First-principles data

* Mn3IrRhSe8 [Cm]: r2SCAN+rVV10 (remark: not the ground state; doubtful: it includes the strain energy of another functional's geometry) alloy formation enthalpy from the C2/m parent compounds Mn3Rh2Se8 and Mn3Ir2Se8 0.153 meV/atom